Calculated properties

compound, space group, system, method, remark, result
Ca₄Ag₄Au₂O₉, P3̄, no spin, r2SCAN, -, density 6.69 g/cm³; cohesive energy 4.04 eV/atom; states at Fermi level 0.419 per eV per atom
Ca₂NH (calcium nitride hydride), Fd3̄m, partner: Ag(111), r2SCAN, -, work of adhesion to Ag(111) by r2SCAN 0.78 J/m²; wetting ratio with Ag(111) by r2SCAN 0.43; energy of the interface with Ag(111) by r2SCAN 0.80 J/m²
Pm-3m CuAu3(110) on F-43m ZnSe(110), -, -, r²SCAN+rVV10, -, shortest distance across 2.32 Å; interface dipole -0.171 eV
"Pm3̄m SrTiO₃ (110) on top of P4̄m2 Ga₂AsP (100) [zincblende (110)], coincidence cell 4", -, -, r²SCAN+rVV10 with HSE06 band edges, -, valence offset (film less substrate) -1.99 eV; conduction offset (film less substrate) -0.413 eV
Pb (001)/Mo₂N (001), -, -, r²SCAN+rVV10, -, work of separation 1.77 J/m²; work of adhesion (at most twice the metal's surface energy) 0.933 J/m²; contact angle 0 degrees; spacing 2.37 Å
Cmcm AgCuS (010) covered by Cmcm BaZnOS (010), -, -, r²SCAN+rVV10, -, work of separation 0.432 J/m²; shortest distance across 2.19 Å; interface dipole -0.725 eV
P21/c MoO2(010) on P63/mmc GaS(0001), -, -, r²SCAN+rVV10, this method failed a lab check: work of separation, work of separation 0.203 J/m²
Fm-3m SrS(100) on Pnma SrCaSn(001), -, -, r²SCAN+rVV10 with HSE06 band edges, -, valence offset (film less substrate) -3.12 eV; conduction offset (film less substrate) -0.320 eV
C2/c BiO₂ (100) covered by I4/m CsAgO (110), -, -, r²SCAN+rVV10, -, work of separation 0.636 J/m²; shortest distance across 2.22 Å; interface dipole -1.25 eV
Fm3̄m CoSi₂ (111) covered by P6₃/mmc Mg (0001), -, -, r²SCAN+rVV10, -, work of separation 2.00 J/m²; shortest distance across 2.59 Å; contact potential -1.37 eV
Ir (001)/MgF₂ (110), -, -, r²SCAN+rVV10, this method failed a lab check: a work of adhesion's change between two substrates, work of separation 0.670 J/m²; work of adhesion (at most twice the metal's surface energy) 0.671 J/m²; contact angle 144 degrees
P4₂/nmc ZrO₂ (001) covered by P3̄1m BaSb₂O₆ (101̄1), -, -, r²SCAN+rVV10, -, work of separation 1.83 J/m²; shortest distance across 1.95 Å; interface dipole -0.734 eV
F4̄3m ThNiSn (100) covered by P4/mmm TiAl (001), -, -, r²SCAN+rVV10, -, shortest distance across 2.42 Å; interface dipole 0.697 eV
Pmna PdP₂O₆ (210) covered by Fm3̄m LiF (100), -, -, r²SCAN+rVV10, -, work of separation 0.252 J/m²; shortest distance across 2.03 Å; interface dipole -0.180 eV
Fm3̄m SrO (100) covered by Fm3̄m ScB₁₂ (100), -, -, r²SCAN+rVV10, this method failed a lab check: work of separation, work of separation 2.03 J/m²
amorphous Y₀.₆Ge₀.₄O₁.₂₄N₀.₃₁ on top of 4H-SiC, -, -, r²SCAN with hybrid band edges, a learned potential made the glass; this method failed a lab check: barrier for electrons, electron barrier 0.191 eV
Zr₅Te₄(110) slab, I4/m, -, r2SCAN, -, work function 3.6 eV
P6₃/mmc MoSe₂ (0001) covered by P4₂/mnm MgF₂ (101), -, -, r²SCAN+rVV10, -, work of separation 0.279 J/m²; shortest distance across 3.08 Å; interface dipole 0.0379 eV
In₂BrCl, Amm2, -, r²SCAN+rVV10, -, formation energy -0.9 eV per atom
Fm3̄m BaS (100) covered by Fm3̄m NaI (100), -, -, r²SCAN+rVV10, -, work of separation 0.561 J/m²; shortest distance across 2.95 Å; interface dipole 1.27 eV
bilayer PdTeSe, -, -, r²SCAN+rVV10, this method failed a lab check: work of separation, work of separation 0.598 J/m²
Tl3Ga5O12, Cm, -, HSE06, -, computed least direct gap 2.38 eV; computed band gap with spin-orbit coupling 2.31 eV
"F4̄3m GaAs (100) covered by Fm3̄m BaO (100), coincidence cell 2", -, -, r²SCAN+rVV10, -, work of separation 1.19 J/m²; shortest distance across 1.91 Å; interface dipole -2.77 eV
V₃Si on top of BeTe (001), -, -, r2SCAN, -, interface energy 1.36 J/m²